First-principles data

r²SCAN+rVV10 on rev-vdW-DF2 geometries run on bare Cu(111), ordered monolayer of the thiol C18H38S (R-SH → RS* + ½ H2, R = octadecyl), 3.64 molecules per nm², 1 per cell (remark: not checked against measurements; without the metal adatoms that real thiolates bind) finished: grafting energy per molecule from the vapour onto the ungrafted surface (favourable when negative) = -2.89 eV